First-principles data

the gas-phase dissociative electron attachment e⁻ + LaCl2Br → LaCl2 + Br⁻ was studied in r2SCAN-D4//ωB97X-D3(BJ) (remark: not checked against measurements), where its thermochemical threshold energy at 0 K equals 1.33 eV. Within B2GP-PLYP-D3(BJ)//ωB97X-D3(BJ), the gas-phase ion-pair formation e⁻ + GeH2(py) → GeH(py)⁺ + H⁻ + e⁻ (py: pyridine) (remark: not checked against measurements) is found to have a thermochemical threshold energy at 0 K of 8.08 eV.